Calculated properties

compound; space group; system; functional; frequency at 50% cumulative lattice thermal conductivity for 100 nm grains [cm^-1]; frequency at 90% cumulative lattice thermal conductivity for 100 nm grains [cm^-1]
CrSbS; #198; calculated at 600 K; r2SCAN meta-GGA; 67; 108
Mn3SiO4F2; #62; calculated at 300 K; r2SCAN+U; 69; 194
ScSeS; #2; calculated at 300 K; r2SCAN meta-GGA; 73; 241
WSe2; P-6m2; at 300 K; r2SCAN+rVV10; 80; 120
BaNi3FeO8; C2/m; at 600 K; r2SCAN+U; 147; 288
Ga2EuSi2O8; #147; calculated at 300 K; r2SCAN meta-GGA; 57; 194
MnCaTeO6; #149; calculated at 600 K; r2SCAN+U; 104; 278
CrWO3; P21/c; at 600 K; r2SCAN+U; 73; 153
LaScS3; Pnma; at 600 K; r2SCAN meta-GGA; 65; 264
BeAg2SiS4; #82; calculated at 300 K; r2SCAN meta-GGA; 49; 238
CrBa2N3; #2; calculated at 300 K; r2SCAN meta-GGA; 54; 212
GaNi2Ti2Sb; #122; calculated at 300 K; r2SCAN meta-GGA; 91; 162